wurtzite AlN in P63mc, Be on Al's site next to Ge on Al's site, charge -1, spin 1/2, about Cs symmetry, nucleus: Al with 4 N at 1.89 to 1.91 Å, 2.94 Å from the atom with the most spin, mean of 2 alike, the lower in isotropic coupling's size of 2 such by r2SCAN on HSE06 geometries (remark: this charge is never the stable one; the isotropic part lacks core polarization) => isotropic ²⁷Al HFCC -8.64 MHz, axial part b of the aluminum-27 hyperfine interaction (A∥ = A_iso + 2b) 0.26 MHz
hydroxylated (010) surface of β-Ga2O3 with OH densities of 5.8 nm⁻² (terminal) and 5.8 nm⁻² (bridging), surface Ga atom (bonded to 5 O, and to O of the adsorbate; 1.8 Å below the adsorbate-free surface's top heavy atom) beside reacted acetylacetone (enol) (split into C5H7O2 (on Ga) and H (on O)), adsorbate coverage of 0.73 per nm² by r2SCAN ΔSCF on r2SCAN+rVV10 geometries (remark: its lab check passed, but had no case like this; other products may be lower) => Ga 2p3/2 CLS relative to the substrate component -0.12 eV, ΔBE_initial(Ga 2p3/2) vs. substrate peak -0.30 eV, core-hole screening contribution to the Ga 2p3/2 BE shift relative to the substrate signal 0.18 eV
amorphous Si44O66 (SiOₓ, x = 1.5), reaction Si-O + H2 → Si-H + H-O of one molecule with one Si-O bond, at one 1.66 Å bond picked for a low transition state, with the attacked Si bonded to 2 O and 2 Si, and the leaving O to 2 Si at an angle of 147° to the bond, before the molecule comes by r2SCAN+rVV10 (remark: the glass is a bond-switching model) => q_Bader(attacked Si) 1.79 e, net atomic charge of the leaving O from Bader analysis -1.64 e
cubic zinc telluride, Er at the Zn position by r2SCAN+rVV10 with HSE06 band edges (remark: the carriers may be the host's own; this method missed its lab check) => max. stable charge state q 1 e
wurtzite GaN in P63mc, Be on Ga's site next to a vacancy of Ga, charge -1, spin 3/2, about C1 symmetry, nucleus: Ga with 4 N at 1.93 to 1.95 Å, 3.93 Å from the atom with the most spin by DD-PBE0 on HSE06 geometries (remark: the isotropic part lacks core polarization) => isotropic hf interaction constant a of ⁶⁹Ga -30.6 MHz, anisotropic part (A∥ − a_iso)/2 of the ⁶⁹Ga hyperfine interaction 0.94 MHz
a single Ir adatom on fcc Co(111) by transition-state theory on r2SCAN+rVV10 with RPBE's prefactor (remark: this method missed its lab check on barriers; only a scale, as the barrier is under 3 kT) => Γ_hop per path in the easiest direction at 25 °C 5.9e+11 s⁻¹, Γ_hop per path in the easiest direction at 100 °C 7.5e+11 s⁻¹, Γ_hop per path in the easiest direction at 250 °C 9.7e+11 s⁻¹
Ta/Hf(0001) (single adatom, B step, triangular microfacet) by transition-state theory on PBEsol (remark: the same calculation in r2SCAN+rVV10 missed its lab check on barriers; the search for paths was incomplete; the adatom is metastable, as it's lower once it enters or rearranges the surface; a saddle lies slightly off the traced path) => hopping rate per path along the step edge, at its foot, at 25 °C 2.1e+09 s⁻¹, hopping rate per path along the step edge, at its foot, at 100 °C 8.2e+09 s⁻¹, hopping rate per path along the step edge, at its foot, at 250 °C 4e+10 s⁻¹, hopping rate per path along the step edge, at its foot, at 400 °C 9.4e+10 s⁻¹
loss of one H atom from adsorbed CHNH to the surface, forming HCN* and H*, on Al-terminated NiAl(100) by optB88-vdW//rev-vdW-DF2 (remark: the same calculation in rev-vdW-DF2 missed its lab check) => activation energy (Ea) relative to the adsorbed reactant state 2.05 eV
amorphous mixed oxide of indium, gallium and zinc in the atomic proportions 1:4:1, In atom (bonded to 6 O at 2.07 to 2.48 Å), quenched sample no. 4, free of defects by r2SCAN with semicore states (remark: such values missed their lab check, which had only other elements; a learned potential made the glass) => C_Q (e²qQ/h) of ¹¹⁵In 191 MHz
amorphous In-Ga mixed oxide with a molar In-to-Ga ratio of 3:1, O atom (bonded to 4 In; 2.80 Å from the defect) at an O vacancy holding two H (charge 0; as two H on metals; the missing O was bonded to 4 In; nearest metals In at 2.2 Å, In at 2.2 Å, In at 2.2 Å, In at 2.4 Å and In at 3.7 Å) by HSE06 on r2SCAN geometries (remark: such values missed their lab check; a learned potential made the glass) => ¹⁷O QCC (C_Q) -2.47 MHz
(101)-oriented α-cristobalite SiO2 with 4.9 single surface silanol groups per square nanometer, etch step (*CH2)SiF3 + H2O(g) → *CH3 + SiF3(OH)(g) (H2O breaking the last Si-C back bond), computational cell spanning 1.63 nm² in the surface plane by r2SCAN+rVV10 => Si-O distance at the transition state (a bond that the reaction forms) 1.74 Å, C-H distance at the transition state (a bond that the reaction forms) 1.37 Å, scissile O–H bond length in the transition structure 1.24 angstrom, scissile Si–C bond length in the transition structure 2.17 angstrom, lower limit of the transition-state imaginary vibrational frequency 1209 cm⁻¹
ZB gallium(III) arsenide, Si at the As position paired with a missing As atom, lowest-energy configuration for each charge state by DFT-HSE06 (remark: the pair may not be bound) => variation in defect formation energy with Fermi level at the top of the valence band, charge state -2, isotropic volume change of -1.5% -188 meV, variation in defect formation energy with Fermi level at the top of the valence band, charge state -2, isotropic volume change of +1.5% 164 meV, strain-induced change in formation energy of the defect in charge state -2 with the Fermi level at the valence band maximum, most favourable orientation, (001) biaxial strain of -2% -887 meV, formation energy at -1% strain under [110] uniaxial stress relative to the unstrained crystal, charge state -2, energetically most favourable orientation, Fermi level at the valence band maximum -293 meV, formation energy at +1% strain under [110] uniaxial stress relative to the unstrained crystal, charge state -2, energetically most favourable orientation, Fermi level at the valence band maximum -60 meV
amorphous In-Zn mixed oxide with a molar In-to-Zn ratio of 5:1, O atom (bonded to 3 In; 3.11 Å from the defect) at interstitial H (charge +1; as a hydroxyl; nearest metals In at 2.6 Å, In at 2.7 Å, In at 2.7 Å, In at 2.8 Å and In at 2.8 Å) by LAK on r2SCAN geometries (remark: such values missed their lab check; a learned potential made the glass) => ¹⁷O QCC (C_Q) 4.64 MHz
amorphous Ga-Zn mixed oxide with a molar Ga-to-Zn ratio of 1:1, O atom (bonded to 2 Ga and 1 Zn; to 1 Ga and 3 Zn without the defect; 1.56 Å from the defect) at an O vacancy (charge +2; the missing O was bonded to 2 Ga and 1 Zn; nearest metals Ga at 1.6 Å, Ga at 2.0 Å, Zn at 2.0 Å, Zn at 3.0 Å and Zn at 3.4 Å) by DFT-r2SCAN (remark: not checked against measurements; a learned potential made the glass; includes a lasting rearrangement of the glass; without the cell's charged background, about 0.2 eV higher per unit of positive charge; with the core hole its sign may differ) => initial-state oxygen 1s core-electron binding energy minus its mean value in the film without defects -0.10 eV, O 1s BE shift (initial state only, same atom, defective minus pristine) 0.27 eV
wurtzite Zn0.67Mg0.33O with Li on 8.33% of the cation sites and compensating vacancies on 4.17% of the O sites, stress-free, one quasi-random Zn28Mg16Li4O46 cell, lowest unconstrained path found for polarization reversal in 48 formula units by HSE06 on r2SCAN+rVV10 geometries => calculated VBM–CBM gap (at the transition state) 3.1 eV
gaseous CoOCl2 by r2SCAN-D4//ωB97X-D3(BJ) => energy of the sextet relative to the quartet 51.9 kJ/mol